Be2Hg8Se6TeS3 (C2) was studied in B1WC (remark: doubtful: it includes the strain energy of another functional's geometry), where its energy of mixing from BeHg4Se3Te2 and BeHg4Se3S2 in the Imm2 structure equals 5.259 meV/atom.